Computed values

Calculations on Au₂(SeO₃)₂(SeO₄) in Cmc2₁ with r2SCAN+D4 yield a formation energy from the elements of -0.5 eV atom⁻¹.
Calculations on AgMgGaSe3 in C2221 with r2SCAN yield an ε_∞ (r2SCAN) of 6.14.
Calculations on paramontroseite VO2 in Pnma with r2SCAN yield a formation energy from the elements of -2.6 eV atom⁻¹. When V2O4 (monoclinic distorted rutile, P21/c) is measured, the formation enthalpy is -341.2 kcal/mol, or -2.466 eV/atom (298.15 K).
With HSE06, we obtain for the cesium strontium phosphide CsSrP in Pnma a theoretical band gap E_g of 2.3 eV.